Simulation summary

r2SCAN with the gap of HSE06, with independent particles predicts that RaYInO₄ (space group Pca2₁, #29) has a largest principal refractive index at 450 nm of 2.09. r2SCAN with the gap of HSE06, with independent particles predicts that MgAl₂GeN₄ (space group Pmn2₁, #31) has a largest principal refractive index at 450 nm of 2.13. r2SCAN with the gap of HSE06, with independent particles predicts that CsNa₂BN₂ (space group I4/mmm, #139) (gap: own, wavelength: 450, height: 90) has a largest principal refractive index at 450 nm of 2.06. r2SCAN with the gap of HSE06, with independent particles predicts that cubic double perovskite Ba₂YTaO₆ has a largest principal refractive index at 450 nm of 2.08. r2SCAN with the gap of HSE06, with independent particles predicts that Sr₃ZnNb₂O₉ (space group P3̄m1, #164) has a largest principal refractive index at 450 nm of 2.17. r2SCAN with the gap of HSE06, with independent particles predicts that Ba₃B₂N₄ (space group P2₁2₁2₁, #19) has a largest principal refractive index at 450 nm of 2.33. r2SCAN with the gap of HSE06, with independent particles predicts that tetragonal CaTiO₃ has a largest principal refractive index at 450 nm of 2.39. r2SCAN with the gap of HSE06, with independent particles predicts that M-YNbO₄ has a largest principal refractive index at 450 nm of 2.24. r2SCAN with the gap of HSE06, with independent particles predicts that Sn₃(PO₄)F₃ (space group R3, #146) has a largest principal refractive index at 450 nm of 1.89. r2SCAN, with independent particles predicts that Sr₅Nb₄O₁₅ (space group P3̄m1, #164) (gap: own, wavelength: 450, height: 90) has a largest principal refractive index at 450 nm of 2.40.